DFT results

The band of the bend of OH bonded to Si (mixed with the Si-O stretch of OH bonded to Si; motion of the slab's own bonds; one mode per cell) at the reacting site before the step O-H* + SiH3(NiPr2) → O-SiH3* + HNiPr2 on α-cristobalite SiO2(101) with 4.9 single silanols per nm² (1.6 nm² cell) was studied in r2SCAN+rVV10 (remark: not checked against measurements), where its IR intensity per cell with the field normal to the surface equals 2.2 km/mol.